- GaCa2Si in Amm2, (010) slab, slab thickness = 6.6 Å: r2SCAN meta-GGA E_surf 1.06 J m-2
- W5V2 in C2/m, (001) slab, slab thickness = 20.6 Å: HISS (remark: doubtful: it includes the strain energy of another functional's geometry) E_surf 4.36 J m-2
- GaHfSc2 in P4/mmm, (110) slab, slab thickness = 4.5 Å: PBEsol+SOC (remark: doubtful: it includes the strain energy of another functional's geometry) E_surf 1.36 J m-2
- SrPt2As2 in P21/c, (010) surface, 4.5 Å film: DFT-LDA (remark: doubtful: it includes the strain energy of another functional's geometry) E_surf 0.91 J m-2
- Cu4Ni in I4/m, (110) slab, slab thickness = 7.9 Å: HSE06 hybrid DFT (remark: doubtful: it includes the strain energy of another functional's geometry) E_surf 1.63 J m-2
- RhNb4Ta3 in P4/mmm, (110) slab, slab thickness = 9.2 Å: DFT (PBEsol) E_surf 2.52 J m-2
- Al2Cu3Co2 in R3m, (11-20) slab, slab thickness = 5.2 Å: EAM (force field) E_surf 1.64 J m-2
- NiPS in P2_1/c, (001) slab, slab thickness = 10.9 Å: DFT (PBEsol) E_surf 0.53 J m-2
- V2NbC in Cmcm, (010) slab, slab thickness = 4.4 Å: PET-OMAD-S (machine-learned potential) E_surf 2.70 J m-2
- ZrSc3 in P6_3/mmc, (0001) slab, slab thickness = 10.1 Å: SevenNet-0 (machine-learned potential) E_surf 1.04 J m-2
- SnInZn in F-43m, (110) slab, slab thickness = 4.6 Å: HISS (remark: doubtful: it includes the strain energy of another functional's geometry) E_surf 0.52 J m-2
- Zn2Pd6B in Fm-3m, (111) slab, slab thickness = 9.1 Å: DFT (PBEsol) E_surf 1.54 J m-2